First-principles data

A neutral N-on-C antisite in Hf2Nb2CN3 (space group P2/m) (32-atom cell) was studied in r2SCAN, where its average outward displacement of the defect's nearest neighbors equals 0.012 Å and its maximum host-atom displacement Δr_max equals 0.043 Å. Within r2SCAN, Ru3CoNi2(0 1 0) surface (space group Cm, #8) (6.5 Å thick layer) (remark: doubtful) is found to have a DOS within ~0.2 eV of EF of 1.158 states/eV per atom, a spin polarization near the Fermi level of -8.82 % and a maximum local spin moment of 2.015 μB. TiMo2Al(1 1 0) surface (space group F-43m, #216) (8.8 Å thick layer) was studied in HSE06 (remark: doubtful: it includes the strain energy of another functional's geometry), where its surface energy equals 2.28 J/m^2. CdHgTe2 (space group P3m1, #156) was studied in PET-OMat-S (machine-learned potential), where its mean atomic volume equals 36.7 A^3/atom.